DFT results

crystal; symmetry; case; theory; cell volume per atom [Å³ per atom]
Ni9 Pd1 Pt2; P4/mmm, tetragonal; -; DFT-PBE; 12.2
Ir2 Pd1; I4/mmm, tetragonal; +0.8% biaxial strain in the (001) plane; DFT-PBEsol; 14.4